{"compound": "gaseous CClI2⁻", "system": "singlet, anion of: chlorodiiodomethyl radical", "method": "ωB97X-D3(BJ)", "distance between the carbon and chlorine atoms [Å]": 1.830, "center-to-ligand C-I separation [Å]": 2.232, "Cl-C-I bond angle [deg]": 104, "I–C–I interatomic angle [deg]": 103}
{"compound": "gaseous CCl2Br2", "system": "name: dibromodichloromethane", "method": "ωB97X-D3(BJ)", "center-to-ligand C-Cl separation [Å]": 1.755, "center-to-ligand C-Br separation [Å]": 1.927, "Br–C–Br interatomic angle [deg]": 109, "Br-C-Cl bond angle (min.) [deg]": 109, "max. bond angle Br-C-Cl [deg]": 110, "Cl–C–Cl interatomic angle [deg]": 110}
{"compound": "gaseous CClBr3⁻", "system": "doublet, anion of: tribromochloromethane", "method": "ωB97X-D3(BJ)", "distance between the carbon and chlorine atoms [Å]": 1.745, "shortest centre–ligand C–Br bond distance [Å]": 1.918, "longest center-to-ligand C–Br distance [Å]": 2.633, "minimum Br-C-Br angle [deg]": 108, "maximum Br–C–Br valence angle [deg]": 111, "Br-C-Cl bond angle (min.) [deg]": 107}
{"compound": "gaseous CClBrI2⁻", "system": "doublet, anion of: bromochlorodiiodomethane", "method": "ωB97X-D3(BJ)", "distance between the carbon and chlorine atoms [Å]": 1.756, "distance between the carbon and bromine atoms [Å]": 1.930, "shortest centre–ligand C–I bond distance [Å]": 2.128, "longest center-to-ligand C–I distance [Å]": 2.736, "Br-C-Cl bond angle [deg]": 110, "Br-C-I bond angle (min.) [deg]": 109}
{"compound": "gaseous CClBrI⁺", "system": "singlet, cation of: bromochloroiodomethyl radical", "method": "ωB97X-D3(BJ)", "distance between the carbon and chlorine atoms [Å]": 1.643, "distance between the carbon and bromine atoms [Å]": 1.804, "distance between the carbon and iodine atoms [Å]": 2.001, "Br-C-Cl bond angle [deg]": 119, "Br-C-I bond angle [deg]": 121, "Cl-C-I bond angle [deg]": 120}
{"compound": "the gas-phase reaction SiCl3(CH2CH2CH3) + Si(OCH3)(OSiH3)3 → Si(OSiH3)3(OSiCl2(CH2CH2CH3)) + CH3Cl", "system": "second reactant: a molecular model of a methoxy group; surface modeled: silica", "method": "ωB97X-D3(BJ)", "C-Cl distance (new bond, second product) [Å]": 1.77, "MBO(C–Cl) for the new bond in the second product": 0.97, "net charge on C in the second product from Hirshfeld population analysis [e]": -0.08}
{"compound": "gaseous CCl2I2⁻", "system": "doublet, anion of: dichlorodiiodomethane", "method": "ωB97X-D3(BJ)", "center-to-ligand C-Cl separation [Å]": 1.757, "shortest centre–ligand C–I bond distance [Å]": 2.128, "longest center-to-ligand C–I distance [Å]": 2.765, "Cl–C–Cl interatomic angle [deg]": 110, "Cl-C-I bond angle (min.) [deg]": 108, "max. bond angle Cl-C-I [deg]": 111}
{"compound": "gaseous CCl2", "method": "PBE0-D3(BJ)", "R(C-Cl), central atom-ligand [Å]": 1.708, "IAO partial charge of the central C atom [e]": -0.21, "atoms-in-molecules (AIM) charge of the central C atom [e]": 0.30}
{"compound": "gaseous CClBr2I⁻", "system": "doublet, anion of: dibromochloroiodomethane", "method": "ωB97X-D3(BJ)", "distance between the carbon and chlorine atoms [Å]": 1.755, "center-to-ligand C-Br separation [Å]": 1.929, "distance between the carbon and iodine atoms [Å]": 2.756, "Br–C–Br interatomic angle [deg]": 110, "Br-C-Cl bond angle [deg]": 110, "Br-C-I bond angle [deg]": 109}
{"compound": "gaseous CClBr⁺", "system": "doublet, cation of: bromochloromethylene", "method": "ωB97X-D3(BJ)", "distance between the carbon and chlorine atoms [Å]": 1.581, "distance between the carbon and bromine atoms [Å]": 1.740, "Br-C-Cl bond angle [deg]": 136}